Simulation summary

PBEsol gives Zr3Co8In (space group P3m1) an E_form of -0.30 eV per atom. PET-OMAD-S (machine-learned potential) predicts that CaPtGe (space group Imm2, no. 44) has an E_form of -0.92 eV per atom.